Ba4Co3NiGa8 (Cm, #8) was studied in DFT (r2SCAN), where its average distance from Ni to its 6 nearest neighbors equals 2.477 Å and its average distance from Co to its 6 nearest neighbors equals 2.458 Å.

Co3NiPt4Se16 (P1, #1) was studied in r2SCAN+rVV10, where its average distance from Ni to its 6 nearest neighbors equals 2.407 Å.

Within DFT (PBEsol), Mn2NiPtS4O16 (C2/m, #12) is found to have an average distance from Ni to its 6 nearest neighbors of 2.067 Å and an average distance from Pt to its 6 nearest neighbors of 2.192 Å.

Co3Ni2AgAl15 (Cm, #8) was studied in DFT (PBEsol), where its average distance from Ni to its 6 nearest neighbors equals 2.518 Å and its average distance from Ag to its 6 nearest neighbors equals 2.593 Å.